crystal & case & theory & remark & N↑ − N↓ in the atom's Voronoi cell [electrons] & s-projected spin magnetization within the atom's PAW sphere [electrons] & local p-channel spin population (PAW-sphere projection) [electrons] \\
\hline
silicon (Si) & interstitial Cd (Cd$_{i}$), charge +1, spin 1/2, about Td symmetry, nucleus: Cd with 10 Si at 2.53 to 2.80 Å, part of the defect and with the most spin & HSE & this charge is never the stable one; probably depends on the cell's size & 0.147 & 0.132 & 0.005 \\